Calculated properties

crystal, space group, system, method, remark, result
shorted capacitor of wurtzite Al0.67Sc0.33N (0001) on Pt(111) and under W-ended WN(0001), -, "8 cation planes thick, ordered alloy with zigzag chains of the rarer cation, fcc Pt and NiAs-type WN strained to fit the film, abrupt single-domain model", LDA on r²SCAN+rVV10 geometries, "not checked against measurements; such voltages were far off in lab checks, mostly with the wrong sign", "built-in voltage (top electron barrier minus bottom, at zero displacement field) -0.79 V"
"Sb-substituted anatase TiO2 (I41/amd) ([Sb] = 4.6×10²⁰ cm⁻³, 1.56% of Ti sites)", -, "without spin-orbit coupling, periodic arrangement of neutral dopant atoms, undoped bulk r2SCAN cell dimensions", r2SCAN, the same calculation in HSE06 missed its lab check, optical effective mass (undoped host with as many electrons in rigid bands) 0.771 m_e; unscreened plasma energy (undoped host with as many electrons in rigid bands) 0.904 eV
non-crystalline In–Ga–Zn oxide with [In]:[Ga]:[Zn] = 1:1:4, -, "H atom (neighbours Zn at 1.59 Å (which has 3 O), Zn at 1.90 Å (3 O); nearest O at 2.57 and 2.81 Å) at an O vacancy holding one H (charge -1; as H on metal; the missing O was bonded to 1 Ga and 2 Zn; nearest metals Zn at 1.4 Å, Ga at 1.8 Å, Zn at 2.0 Å, Zn at 3.4 Å and In at 3.6 Å)", HSE06 on r²SCAN geometries, "such values missed their lab check, which had only other elements; a learned potential made the glass; it may ionize in a larger cell; metals trap two of the electrons, and in HSE06 such forms are almost never as stable as charge +1", quadrupole coupling C_Q of ²H 0.062 MHz; field-gradient asymmetry η 0.29
solid Sr(C9H10BN6)2 (C9H10BN6 has SMILES c1cnn([BH-](n2cccn2)n2cccn2)c1), -, "molecular crystal, space group P21/c, 4 formula units per primitive cell", rev-vdW-DF2, this method missed its lab check on differences between like compounds; this functional's sublimation energies depend on the pseudopotentials, sublimation enthalpy at 298 K 155.3 kJ/mol
Ta(CH3)2Cl adsorbed on Al-terminated Al3Ta(110) precovered with 2.9 C2H5 per nm², -, 1.4 nm² cell, r²SCAN+rVV10//rev-vdW-DF2, the same calculation in rev-vdW-DF2 missed its lab check on clean surfaces, "formation energy (against Ta(s), CH4(g), HCl(g) and H2(g)) -0.32 eV; change in adsorption energy from the clean surface (positive if weaker) -0.22 eV"
porous methylated silica glass (SiCOH) containing two CH3 groups per three Si (modeled by Si27C18O45H54), -, "reaction Si-CH3 + H2S → Si-SH + CH4 of one molecule with one Si-CH3 bond, at one 1.84 Å bond picked as typical, with the attacked Si bonded to O at 1.62, O at 1.62, O at 1.64 and C at 1.84 Å, and the leaving C to H at 1.09, H at 1.09, H at 1.09 and Si at 1.84 Å at angles of 111°, 111° and 111° to the bond", r²SCAN on r²SCAN+rVV10 geometries, not checked against measurements; the glass is a bond-switching model, energy of the molecule beside the bond before it reacts (relative to the free gas and the empty glass) -0.14 eV
interstitial H near the interface of SiO2 on Si(001), -, "2.7 Å into the amorphous SiO2 from interface 1, bonded to 1 O at charge +1, bonded to 1 Si at charge -1", r2SCAN, one site in one model; a metastable level in HSE06; the same calculation in HSE06 missed its lab check, transition level above valence band of Si (0/-1) 0.27 eV
amorphous SiO2 slab bearing 4.1 OH per square nanometer of surface, -, "band of the bend of OH bonded to Si (mixed with the motion of the slab's own bonds; the lower in wavenumber of 2 such; one mode per cell) at the reacting site before the step O-H* + SiCl4 → O-SiCl3* + HCl, cell area 1.5 nm²", r²SCAN+rVV10, "one small patch, and a learned potential made the glass; less sure, as it couples to atoms that were held", share of the named motion in the band 70 %
α-aluminum oxide, #167, "Mg_Al–Cu_i pair, charge -1, spin 1/2, about C3 symmetry, nucleus: O with 4 Al at 1.92 to 2.05 Å and 1 Cu at 2.18 Å, 3.9 Å from the atom with the most spin, mean of 3 alike", r²SCAN on HSE06 geometries, this charge is never the stable one; in a test radical the isotropic part was over 25% off the all-electron value, isotropic ¹⁷O hyperfine coupling a -9.89 MHz; axial ¹⁷O hyperfine coupling b (A∥ = a + 2b) -0.91 MHz
diffusion of the pair of substitutional Cl and a vacancy on Co sites along the coincidence interface of Si-terminated CoSi2(111) with Si-terminated 3C-SiC(111), -, "domain-matched at 9:13 surface unit cells, 13.9° twist, SiC carrying strains of 1.5% and 1.5%", RPBE, the same calculation in r2SCAN missed its lab check; an idealized interface, segregation energy from the same defect in bulk CoSi2 (negative if bound) -2.28 eV
interstitial H in the Si3N4/Si(111) interface region, -, "5.8 Å from interface 1 into the Si, q = +1: bonded to 2 Si, q = -1: bonded to 1 Si", HISS, one site in one model; shallow levels aren't counted, stable charge with the Fermi level at the VBM of Si 1 e; stable charge with the Fermi level at the CBM of Si -1 e
a single Ti adatom on W(211), -, -, transition-state theory on RPBE with PBEsol's prefactor, the same calculation in r2SCAN+rVV10 missed its lab check on barriers, rate per path of hopping in the second easiest direction (25 °C) 2.1e-26 s⁻¹; rate per path of hopping in the second easiest direction (100 °C) 1.2e-18 s⁻¹; rate per path of hopping in the second easiest direction (250 °C) 7.9e-10 s⁻¹; rate per path of hopping in the second easiest direction (400 °C) 6.2e-05 s⁻¹
"ZrO2 (T phase, P42/nmc symmetry)", -, "-2% biaxial strain relative to the polar phase's (101) plane, lowest-energy orientation for this phase", PBEsol, the same calculation in r2SCAN+rVV10 missed its lab check, energy relative to the polar Pca21 film 23.7 meV per formula unit
wurtzite gallium nitride, -, "B_Ga–Li_Ga pair, M_tot = 1 μ_B at q = -1, M_tot = 0 μ_B at q = -2", DD-r²SCAN + one-dimensional multiphonon theory with HSE06 coupling, "depends on where the coupling is taken; such values missed their lab check badly, and real capture can be far faster", direct multiphonon capture cross-section at 300 K (electron capture at charge -1) 4.6e-24 cm²
Si diffusion along the Σ5 (310)[001] symmetric tilt grain boundary in fcc Ir, -, -, r2SCAN, this method missed its lab check, migration barrier of the pair of substitutional Si and a vacancy on Ir sites (along [001]) 1.52 eV; migration barrier of the pair of substitutional Si and a vacancy on Ir sites (along [1-30]) 1.74 eV; migration barrier of the Si interstitial or interstitialcy (along [001]) 2.02 eV; migration barrier of the Si interstitial or interstitialcy (along [1-30]) 2.15 eV
adsorbed SiH2Cl on Si-terminated CoSi2(111) carrying 5.4 pre-adsorbed Co per nm², -, surface cell area 1.12 nm², rev-vdW-DF2, -, shortest bond from adsorbate Si to surface Co 2.26 Å; shortest bond from adsorbate Si to surface Si 2.72 Å; shortest bond from adsorbate H to surface Co 1.64 Å; shortest bond from adsorbate Cl to surface Co 2.37 Å; Si-H bond length within the adsorbate 1.67 Å; Si-Cl bond length within the adsorbate 2.18 Å
beta-silicon nitride, -, "Al_Si–Al_Si pair, lowest-energy structure taken separately for each charge", r2SCAN, the pair may not be bound; not checked against measurements, "lowest principal value of the elastic dipole (positive if it expands the crystal) (charge -2, Fermi level at the valence band top) 12.3 eV; middle principal value of the elastic dipole (positive if it expands the crystal) (charge -2, Fermi level at the valence band top) 14.7 eV; highest principal value of the elastic dipole (positive if it expands the crystal) (charge -2, Fermi level at the valence band top) 19.3 eV"
Si(110) with one H bonded to every outermost Si atom, -, "etch step (*Si)(*SiH)SiI2 + I(g) → (*SiH)SiI3 + *Si• (I• breaking the Si-Si back bond; once the site has reacted with 1 HI), 1.25 nm² surface cell", rev-vdW-DF2//r²SCAN+rVV10, not checked against measurements; without the halogen atom's spin-orbit coupling, adsorption energy before reaction (negative if bound) -0.64 eV; reaction energy (from the separated reactants to the product) -2.23 eV
diffusion of Bi along the coincidence interface between Cu(111) and N-terminated TiN(111), -, "domain-matched at 4:3 surface unit cells, 30° twist, TiN carrying strains of -2.4% and -2.4%", RPBE, the same calculation in r2SCAN missed its lab check; an idealized interface, energy of the substitutional Bi above the most stable state of Bi there 0.37 eV; energy of the pair of substitutional Bi and a vacancy on Cu sites above the most stable state of Bi there 0.00 eV
hexagonal lanthana, -, Li_La, r²SCAN with HSE06 band edges, r2SCAN misplaces the host's 4f levels; the host's gap may be too narrow; the carriers probably lie mostly on the host's atoms, transition level above valence band (0/-2) 1.36 eV; transition level below conduction band (0/-2) 3.92 eV
"a rearranged form of bare C54-TiSi2(001), after adsorbing 7.7 O per nm²", -, 1.57 nm² cell, r²SCAN+rVV10, "a rebuilt layer, which a real surface needn't reach; from a provisional projection", mean O-Ti ICOHP (added O bonded to 1 Si and 1 Ti) -4.58 eV; mean O-Ti bond order ICOBI (added O bonded to 1 Si and 1 Ti) 0.72; mean O-Si ICOHP (added O bonded to 1 Si and 1 Ti) -9.76 eV; mean O-Si bond order ICOBI (added O bonded to 1 Si and 1 Ti) 0.86
N on O's site with added H near the interface of amorphous HfO2 on amorphous In3GaZn2O8, -, 2.6 Å into the amorphous In3GaZn2O8 from interface 1, HSE06, one site in one model; includes a wider rearrangement of the stack; its depth differs with its charge; the passivant doesn't stay bonded at the defect; a nearby site is lower; a lower state of another sort isn't counted; not checked against measurements, passivation reaction energy (negative if exothermic) exchanging atoms with H2 molecules (Fermi level at mid-gap of amorphous In3GaZn2O8) -0.78 eV
non-crystalline In–Ga–Zn oxide with [In]:[Ga]:[Zn] = 10:1:1, -, "O atom (bonded to 2 In and 1 Ga; to 3 In and 1 Ga without the defect; 3.55 Å from the defect) at interstitial H (charge +1; as a hydroxyl; nearest metals Ga at 2.4 Å, In at 2.6 Å, In at 2.8 Å, In at 2.9 Å and Zn at 3.2 Å)", HSE06 on r²SCAN geometries, such values missed their lab check; a learned potential made the glass; includes a lasting rearrangement of the glass, quadrupole coupling C_Q of ¹⁷O 4.35 MHz
clean β-Ga2O3(010) surface, -, "O atom (in CHO2; bonded to C, and to Ga of the surface; one of 2 alike) of reacted HCOOH (split into CHO2 (on Ga) and H (on O)), coverage 0.73 × 10¹⁴ cm⁻²", HSE06 ΔSCF on r²SCAN+rVV10 geometries, "its lab check passed, but had no case like this; the surface is metastable, as it has a lower form; other products may be lower", "core-level O 1s binding energy (from the vacuum level of the adsorbate-free surface, calibrated to one measured line) 538.88 eV; core-level O 1s binding-energy shift (relative to the substrate's own line) 2.59 eV"